{"compound": "Ga₃AlAsSb₃", "space_group": "Pmm2, #25", "method": "rSCAN", "hole conductivity effective mass (directional harmonic mean) [m0]": 0.109}
{"compound": "Rb2PbCl6", "space_group": "P-3m1", "method": "PBEsol", "remark": "doubtful", "hole conductivity effective mass (directional harmonic mean) [m0]": 1.609}
{"compound": "Ga₄CO₄", "space_group": "Cmc2₁, #36", "method": "vdW-DF2", "remark": "doubtful", "hole conductivity effective mass (directional harmonic mean) [m0]": 0.706}
{"compound": "GaB₂NP₂", "space_group": "P3m1, #156", "method": "LDA", "hole conductivity effective mass (directional harmonic mean) [m0]": 0.379}